Calculated properties

When Sr₂Pb₄TeSe₅ (space group C2/m) is calculated with hybrid DFT (HSE06), the SrPb₂Te₃–SrPb₂Se₃ mixing energy (P-3m1 endmembers as reference) is -2.065 meV/atom. When Pt2NiAgCu8 (space group P2/m) is calculated with DFT (r2SCAN), the density of electronic states g(E) within roughly 0.4 eV on either side of the Fermi level is 0.535 states/eV per atom. We ran vdW-DF2 on Rb₂RhF₆ (space group P-3m1) and found that its calculated largest Eg near the Fermi energy is 2.199 eV and its calculated occupied-unoccupied gap is 0.000 eV. We ran r2SCAN+rVV10 on MoCrAsP₃ (space group Cm) and found that its density of electronic states g(E) within roughly 0.4 eV on either side of the Fermi level is 0.344 states/eV per atom and its MoCrAs₄–MoCrP₄ mixing energy (Cm endmembers as reference) is 33.57 meV/atom. We ran PET-OMat-S (machine-learned potential) on V₂ZrCrN₄ (space group Pmmm) and found that its modulus of rigidity (Hill average) is 98.47 GPa, its modulus of elasticity (Hill average) is 257.9 GPa, its maximum phonon frequency at Γ (simulation cell) is 604.4 cm^-1, its Hill-averaged Poisson ratio is 0.309, its speed of sound (longitudinal, polycrystalline) is 7.466 km s⁻¹ and its transverse elastic wave velocity in the polycrystal is 3.922 km s⁻¹. We ran DFT (r2SCAN) on CuAgB₂S₄ (space group I-4) and found that its incompressibility is 110 GPa. We ran hybrid DFT (HSE06) on a neutral Ar interstitial in ZrRh5Si (space group P4/mmm) (28-atom cell, from the pure elements) (remark: doubtful: it includes the strain energy of another functional's geometry) and found that its formation energy is 7.02 eV. When a tin atom occupying a magnesium lattice site (next to 1 Mg, 3 Ru and 12 Zn) in Mg₃RuZn₈ (space group P3m1) (1 out of 9) is calculated with DFT (PBEsol), the density of electronic states g(E) within roughly 0.4 eV on either side of the Fermi level is 0.260 states/eV per atom.